{"formula": "ScInAlN₃", "sg": "Cc", "xc": "PET-OMAD-S (machine-learned potential)", "bulk modulus B [GPa]": 154}
{"formula": "NiZnAl₄", "sg": "I422", "xc": "PBEsol", "bulk modulus B [GPa]": 109}
{"formula": "Si₃Ge₂Sn", "sg": "Cm", "xc": "PET-OMat-S (machine-learned potential)", "bulk modulus B [GPa]": 65}
{"formula": "AlIn₂GaN₄", "sg": "Pm", "xc": "PET-MAD-S 1.6 (machine-learned potential)", "bulk modulus B [GPa]": 163}
{"formula": "ordered Pt₃Si₁.₅Ge₀.₅", "sg": "C2/m", "xc": "PET-OMat-S (machine-learned potential)", "bulk modulus B [GPa]": 190}
{"formula": "MgCd₂Hg₃S₆", "sg": "Cm", "xc": "PET-OMAD-S (machine-learned potential)", "bulk modulus B [GPa]": 58}
{"formula": "Ag₃Pt", "sg": "Pm3̄m", "xc": "PBEsol", "bulk modulus B [GPa]": 153}
{"formula": "Zr₄NbN₅", "sg": "C2/m", "xc": "PET-OMat-S (machine-learned potential)", "bulk modulus B [GPa]": 247}
{"formula": "ZrVCoSi₂", "sg": "I4̄m2", "xc": "PET-OMat-S (machine-learned potential)", "bulk modulus B [GPa]": 159}
{"formula": "SnCSi₆", "sg": "Pm", "xc": "GFN1-xTB (tight binding)", "bulk modulus B [GPa]": 97}
{"formula": "CoNiCu", "sg": "I4mm", "xc": "EAM (force field)", "bulk modulus B [GPa]": 157}
{"formula": "Nb₂Mo₃", "sg": "C2/m", "xc": "PET-MAD-S 1.6 (machine-learned potential)", "bulk modulus B [GPa]": 155}
{"formula": "Pd₂Ni₃Ir₃Si₈", "sg": "Cm", "xc": "MACE-MPA-0 (machine-learned potential)", "bulk modulus B [GPa]": 171}
{"formula": "VFe₂Co", "sg": "P4/mmm", "xc": "MACE-MPA-0 (machine-learned potential)", "bulk modulus B [GPa]": 190}
{"formula": "CuAu-ordered Ga₀.₅Al₀.₅As", "xc": "GFN1-xTB (tight binding)", "bulk modulus B [GPa]": 62}
{"formula": "Mg₂Pt₂TiMnO₈", "sg": "C2/m", "xc": "PET-OMat-S (machine-learned potential)", "bulk modulus B [GPa]": 116}
{"formula": "Pb4SSe2Te", "sg": "Pmmm", "xc": "PET-OMat-S (machine-learned potential)", "bulk modulus B [GPa]": 44}
{"formula": "LiZrSiP", "sg": "P4/nmm", "xc": "LDA", "bulk modulus B [GPa]": 113}
{"formula": "K6MnCl8", "sg": "Fm-3m", "xc": "PET-OMat-S (machine-learned potential)", "bulk modulus B [GPa]": 16}
{"formula": "Li₂BaMgAsPO₈", "sg": "P3", "xc": "MACE-MPA-0 (machine-learned potential)", "bulk modulus B [GPa]": 84}
{"formula": "Si (silicon)", "xc": "AM05", "bulk modulus B [GPa]": 93, "measured": "bulk modulus 100 GPa (single crystal, 298 K, from single-crystal elastic constants)"}
{"formula": "Bi₂Sb₂SeTe₅", "sg": "Pm", "xc": "LDA", "bulk modulus B [GPa]": 39}
{"formula": "SrCaPCl", "sg": "P4/mmm", "xc": "MACE-MPA-0+D3(BJ) (machine-learned potential)", "bulk modulus B [GPa]": 47}
{"formula": "Cd2HgZn2S5", "sg": "R3m", "xc": "PET-MAD-S 1.6 (machine-learned potential)", "bulk modulus B [GPa]": 63}